Simulation summary

DD-RSH-CAM gives Ti4Bi2NaCsO12 [Amm2, No. 38] a calculated lowest direct bandgap of 5.321 eV.

r2SCAN0 predicts that C17H15PO4 [P1, No. 1] has a calculated lowest direct bandgap of 4.829 eV.

rev-vdW-DF2+SOC predicts that AlCl3 [R-3, No. 148] (in the CoCl3 lattice) has a calculated lowest direct bandgap of 5.302 eV.

DD-r2SCANH predicts that CH3F2NOS [P-1, No. 2] (pressurized to 2 GPa) has a calculated lowest direct bandgap of 9.621 eV.

HSE06 gives ZnPb3Se4 [P-43m, No. 215] a calculated lowest direct bandgap of 1.628 eV and an optical transition energy (median) of 4.750 eV.

HSE06 gives Li3CrO3H3 [R3] a calculated lowest direct bandgap of 3.209 eV and a hole conductivity effective mass (directional harmonic mean) of 2.929 m0.

HSE06 predicts that In2AgLiSe4 [I-4, No. 82] (under biaxial strain of -1% in the (100) plane) has a calculated lowest direct bandgap of 1.806 eV, a hole conductivity effective mass (directional harmonic mean) of 0.510 m0, an elastic strain energy of 0.747 meV/atom and a half-trace of the in-plane stress tensor (compression negative) of -0.443 GPa.

HSE06 gives InNa2H5 [P4/mmm, No. 123] a calculated lowest direct bandgap of 1.720 eV and a hole conductivity effective mass (directional harmonic mean) of 0.706 m0.

TASK gives LaClAt2 [R3m, No. 160] (under biaxial strain of +2% in the (0001) plane) a calculated lowest direct bandgap of 2.647 eV.

r2SCAN gives C3Se2 [Cmce, No. 64] (in the C3S2 lattice) a calculated lowest direct bandgap of 1.425 eV.

HSE06+D3 gives GaAl2Se3 [C2/m] a calculated lowest direct bandgap of 2.683 eV.

vdW-DF-cx gives Zn3CdMg3O7 [R3m, No. 160] (under biaxial strain of +1.2% in the (0001) plane) a calculated lowest direct bandgap of 0.756 eV.

HSE06+D3 predicts that C20H18 [C2, No. 5] ((001) biaxial strain, ε_∥ = +3.6%, ε_⊥ = 0) has a calculated lowest direct bandgap of 4.199 eV, an elastic strain energy of 0.509 meV/atom and a half-trace of the in-plane stress tensor (compression negative) of 0.560 GPa.

PBEsol gives AcOH [R-3m, No. 166] a calculated lowest direct bandgap of 3.446 eV.

r2SCAN predicts that HfO [P-62m, No. 189] (-3% [11-20] uniaxial strain, lateral dimensions fixed) has a calculated lowest direct bandgap of 0.338 eV.

MS0 gives Y2ZnSiN4 [I-42m, No. 121] (in the ZnY2GeN4 lattice) a calculated lowest direct bandgap of 1.750 eV.